DFT results

formula & symmetry & case & method & remark & result & experiment \\
\hline
O12 Sn3 Tl4 & P$\bar{1}$ & - & r2SCAN meta-GGA & - & formation energy from the elements -1.25 eV per atom & - \\
MgZnS2 & P3m1 & (10-13) surface & r2SCAN meta-GGA & may be polar & surface energy σ 0.66 J m⁻² & - \\
YSc7V7O28(NO4) & Fmm2 & - & HSE06 hybrid DFT & - & calculated band-gap energy 3.95 eV & - \\
Ca1 Mg1 O7 Si2 Sr1 & Cmm2 & - & HSE06 hybrid DFT & - & calculated band-gap energy 6.29 eV & - \\
Mn1 Na1 Te2 & P$\bar{3}$m1 & - & r2SCAN meta-GGA & - & ρ$_{calc}$ 5.10 g/cc; cohesive energy 2.93 eV per atom; N(E$_F$) 0.544 per eV per atom & Mn1 Na1 Te2 (P3m1): density = 4.068 g/cm³ (single crystal, X-ray density, single-crystal X-ray diffraction) \\
monoclinic GaAlO3 & C2/m & - & the study of doping limits (r2SCAN, against HSE06's band edges) & - & n-type doping limit below the CBM 0.25 eV; p-type doping limit above the VBM 0.62 eV & - \\
Hf7 N10 Nb2 Rb1 & R$\bar{3}$m & - & r2SCAN meta-GGA & - & ρ$_{calc}$ 11.30 g/cc; signed distance to the hull of all other phases (positive above) 74 meV per atom; cohesive energy 6.93 eV per atom; N(E$_F$) 0.25 per eV per atom & - \\
Mg1 Se1 Si1 Sr4 Te2 & P6$_3$/mmc & - & r2SCAN meta-GGA & - & G 27 GPa; Young's modulus 66 GPa & - \\
Cs1 La1 Te2 & R$\bar{3}$m & - & r2SCAN meta-GGA & - & ρ$_{calc}$ 4.98 g/cc; cohesive energy 4.06 eV per atom & - \\
NiIrAsSe3 & Pc & (010) surface & r2SCAN meta-GGA & - & valence band maximum below the vacuum level 5.00 eV & - \\
Y3Ni & Pnma & - & r2SCAN meta-GGA & - & E$_{form}$ of the lowest-energy stoichiometric antisite pair 4.28 eV & - \\
MnGa2AlO6 & P-1 & - & HSE06 hybrid DFT & - & average volume per atom 10.4 Å3/atom & - \\